Ge7C [P3m1] by GFN1-xTB (tight binding) => DOS within ~0.2 eV of EF 0.124 states/eV per atom, elastic stiffness constant C11 92.51 GPa, elastic stiffness constant C12 112.8 GPa, elastic stiffness constant C13 56.31 GPa, elastic stiffness constant C33 159.0 GPa, elastic stiffness constant C44 24.09 GPa
Hf2Ni [I4/mcm] by r²SCAN+rVV10 => theoretical bandgap energy 0.00 eV [experiment: band gap = 0 eV (C16, a metal, no gap)]
Tl3I2Br [P-6m2] by DFT (PBE) => average volume per atom 42.9 Å³ per atom
MoTeO6 [Pmn21], -0.5% biaxial strain in the (010) plane by rev-vdW-DF2 => first-shell O bond distance (max.) 1.997 Å, lattice strain perpendicular to the (010) planes 0.613 %
Sc4InN5 [R-3m] by r2SCAN meta-GGA => E_form -1.75 eV/atom
Zn2InGaO5 [P63/mmc], +4.5% biaxial strain in the (0001) plane by DFT (PBE) => lattice strain perpendicular to the (0001) planes -4.088 %
Na2NbBiO6 [R3] by mBJ => theoretical bandgap energy 2.60 eV
ordered Ge2.5Si0.5N4 [I-4], +3% biaxial strain in the (001) plane by DFT (PBE) => lattice parameter a 7.037 Å, lattice constant c 6.559 Å, calculated density 5.146 g/cm³, mean nearest-neighbour distance 1.832 Å, shortest Si–neighbor distance in the first coordination shell 1.776 Å, first-shell Si bond distance (max.) 1.776 Å